Computed values

Q: What does r2SCAN give for GdBiO3 (space group R-3)?
A: The mean on-site interatomic force constant (IFC) for Gd is 214 N/m, the mean on-site interatomic force constant (IFC) for Bi is 199 N/m and the mean on-site interatomic force constant (IFC) for O is 129 N/m.

Q: What does r2SCAN give for PtSe (space group P42/m)?
A: The Fröhlich α (electrons) is 0.106, the polaron binding energy E_pol (electron) is 1.6 meV, the electron polaron mass is 0.50 m₀, the hole Fröhlich coupling constant is 0.128, the h⁺ polaron binding energy is 2.0 meV and the effective mass of the hole polaron is 0.71 m₀.

Task: estimate the r2SCAN result for SrMgP2O7 (space group P21/c).
Answer: specific heat c_v at 298 K 0.628 kJ/(kg K)

Task: estimate the PBEsol result for Gd3ScO6 (space group R-3).
Answer: static ε_r 15.3